| crystal | symmetry | case | theory | remark | density of electronic states g(E) within roughly 0.2 eV on either side of the Fermi level [states/eV per atom] |
|---|---|---|---|---|---|
| MgLaCu2Al | I-4m2 | (100) surface, 6.2 Å film | HSEsol | doubtful | 0.730 |